Simulation summary

Q: What does r²SCAN+rVV10 give for monoclinic Rb2PbNp2Se6 in #12?
A: The sizes of spin moments (with spin-orbit coupling, Np) is 2.89 μB.

Task: estimate the r²SCAN result for orthorhombic TiMoRe in #63.
Answer: absorption of a small sphere in water (400 to 700 nm) 8.5 μm²/μm³ and absorption of a small sphere in water (700 to 1350 nm) 3.8 μm²/μm³